First-principles data

rock-salt KBr by HSE -> calculated widest gap near the Fermi level 5.613 eV, calculated gap between filled and empty levels 5.613 eV [observed: band gap 7.6 eV]